DFT results

When Na2MgSnSe4 (I-4) (at 1 GPa) is calculated with r2SCAN, the unit-cell edge length a is 6.890 Å, the c lattice constant is 9.383 Å, the density is 3.764 g cm⁻³, the nearest-neighbor distance averaged over all atoms is 2.621 Å, the d_min(Sn–first shell) is 2.526 Å and the maximum distance from Sn to its first-shell neighbors is 2.526 Å.
When Ni₁₀AuAg (C2/m) is calculated with PBEsol, the ΔEf is 0.11 eV/atom.
When SnTa₂ (I4/mmm) is calculated with LDA, the ΔEf is -0.04 eV/atom.
When Ga₂CuHf (P4/mmm) is calculated with PET-OMAD-S (machine-learned potential), the compression modulus is 118 GPa.